Calculated properties

Cl-terminated monoclinic HfO2(-111) (2.3 terminal and 6.9 bridging Cl nm⁻²), reaction Cl* + MoOCl4 → MoOCl5* (bound by one of its O in the place of that Cl), slab cell with a surface area of 1.31 nm² by r2SCAN+rVV10 (remark: includes the strain of a crowded layer) => d_TS(Mo–Cl) of the bond formed in the reaction 2.62 Å, d_TS(O–Hf) of the bond formed in the reaction 2.75 Å, d_TS(Cl–Hf) of the bond cleaved in the reaction 2.71 Å, lower limit on the imaginary-mode wavenumber at the TS 60 cm^-1, zero-point energy correction to the transition-state energy relative to the separated reactants 0.02 eV
isolated neutral Sc–Pb diatomic system, collision: head-on, energy: CM frame, electronic state: lowest found by scalar-relativistic PBE0 (remark: not checked against measurements; lacks spin-orbit coupling, which matters here) => distance of closest approach at 1 eV 2.142 Å, distance of closest approach at 3 eV 1.986 Å, distance of closest approach at 10 eV 1.744 Å, distance of closest approach at 30 eV 1.480 Å, distance of closest approach at 100 eV 1.165 Å
C at the Σ3 (110) twist grain boundary in bcc Mo, most stable site, one solute atom per 0.84 nm² by r2SCAN => shortest C-Mo distance from the solute 2.04 Å, Bader charge of solute C -1.56 e, C solute Voronoi volume 9.3 Å3
surface-bound P2 on aluminum-terminated RuAl(100) by rev-vdW-DF2 => net atoms-in-molecules (AIM) charge of the adsorbate -2.19 e, change in work function due to adsorption of one adsorbate per 1.07 nm² 0.81 eV, largest harmonic frequency of the adsorbed species 411 cm^-1
reaction Rh(C2H4)2Cp(g) + 2 Al(CH3)3(g) → RhAl(s) + AlCp(g) + 3/2 CH2CHCCH(g) + 2 C2H4(g) + 6 H2(g) by rev-vdW-DF2 (remark: this method missed its lab check, putting depositions too far uphill) => reaction energy (electronic) 5.23 eV, Gibbs free energy of reaction at 200 °C and 1 bar partial pressure of each gas -0.12 eV, Gibbs free energy of reaction at 300 °C and 1 bar partial pressure of each gas -1.00 eV, Gibbs free energy of reaction at 400 °C and 1 bar partial pressure of each gas -1.88 eV
gas-phase ion-pair formation e⁻ + Ru(C4H6)(CO) → Ru(CO)⁻ + 1,3-C4H6⁺ + e⁻, ligand: butadiene by ωB97M-V//ωB97X-D3(BJ) (remark: not checked against measurements) => 0 K thermochemical limit for the reaction 10.31 eV
2H-MoSe2 (space group P63/mmc), Sn on Se's site by r2SCAN+rVV10 => d_NN(Sn–Mo) at q = 0 2.87 Å, Sn dopant offset from the lattice site at q = 0 0.46 Å
regular Si-Si bond with added 2 F near the interface of SiO2 on Si(001) (model 2), 1.9 angstroms inside the silicon from interface 1 by r2SCAN (remark: one site in one model; shallow levels aren't counted) => stable charge q for E_V ≤ E_F ≤ E_C of Si 0.00 e